Simulation summary

tetragonal TiFe3Al2 intermetallic (P4/mmm, tetragonal) by r2SCAN => volume 12 Å³/atom
monoclinic rubidium copper thorium telluride (Rb2Cu2ThTe4) (C2/m, monoclinic) by r2SCAN+rVV10 => volume 32 Å³/atom
orthorhombic YRhIn intermetallic (Pnma, orthorhombic) by r2SCAN => volume 21 Å³/atom
triclinic FeCo7Ir2 intermetallic (P-1, triclinic) by r2SCAN => volume 12 Å³/atom
orthorhombic Sr2Pt5Zn5 intermetallic (Pmmm, orthorhombic) by r2SCAN => volume 18 Å³/atom
orthorhombic zirconium aluminum germanide (Zr3AlGe5) (Amm2, orthorhombic) by r2SCAN => volume 18 Å³/atom
monoclinic potassium calcium cerium telluride (K2CaCeTe4) (P2/m, monoclinic) by r2SCAN+rVV10 => volume 36 Å³/atom
tetragonal Er2CoGa8 intermetallic (P4/mmm, tetragonal) by r2SCAN => volume 17 Å³/atom
tetragonal CaTi2Ir3 intermetallic (P4/mmm, tetragonal) by r2SCAN => volume 17 Å³/atom
AuSb2As (Pmm2) by r2SCAN => volume 24 Å³/atom
orthorhombic Y3NiAl2 intermetallic (Pnma, orthorhombic) by r2SCAN => volume 24 Å³/atom
orthorhombic lithium scandium titanium oxide (LiScTiO4) (Imma, orthorhombic) by r2SCAN => volume 11 Å³/atom